DFT results

[r2SCAN + spin-orbit coupling] cubic spinel AgIn5S8 (#216), valence-band holes (remark: The undoped crystal's own electrons and holes change the coefficient by 10 μV/K or more up to 10¹⁹ per cm³ at 600 K and up to 10²⁰ at 900 K, and the second set's often at heavier doping and lower temperature too. Those values, of which some even have their sign reversed, hang on the gap, and on giving electrons and holes the same relaxation time. r2SCAN usually makes a gap too narrow. HSE06 gives these bands a gap of 0.95 eV): thermopower at 300 K for a doping level of 1e+18 cm⁻³ = 749 μV/K, thermopower at 300 K for a doping level of 1e+19 cm⁻³ = 552 μV/K, thermopower at 300 K for a doping level of 1e+20 cm⁻³ = 353 μV/K, thermopower at 300 K for a doping level of 1e+21 cm⁻³ = 158 μV/K